DFT results

| Formula | Case | Functional | Remark | a_iso(⁹¹Zr) [MHz] |
|---|---|---|---|---|
| monoclinic ZrO2 | Cl_O-Nb_Zr pair, charge -1, spin 1/2, on the O site with 3 Zr at a mean 2.09 Å, about C1 symmetry, nucleus: Zr with 7 O at 2.11 to 2.31 Å, 3.02 Å from the atom with the most spin | r2SCAN on HSE06 geometries | hardly checked against measurements for such a metal; the isotropic part is numerically unsure by about 3 MHz; the isotropic part lacks core polarization; in a test radical the isotropic part was over 25% off the all-electron value | -4.36 |